HSE06 run on strontium-doped tetragonal ZrO₂ (space group P42/nmc) with Sr on 9.38% of its cation sites and compensating vacancies on 4.69% of its O sites, fully relaxed, single Zr₂₉Sr₃O₆₁ SQS (remark: not checked against measurements; the tetragonal cell is distorted, and is tetragonal only on average; the cell is held, and may deform if free; nearer to cubic than to tetragonal) finished: mean optical dielectric constant = 4.54
PBE0-D3(BJ) run on gaseous Ni(CO)3 finished: permanent dipole moment = 0.00 D, highest occupied molecular orbital eigenvalue, ε_HOMO = -7.44 eV, computed HOMO-LUMO energy gap = 4.66 eV, ZPE correction to the electronic energy = 62.2 kJ/mol, S°_298 = 357 J/(mol K), harmonic frequency of the mode with the highest IR intensity = 2128 1/cm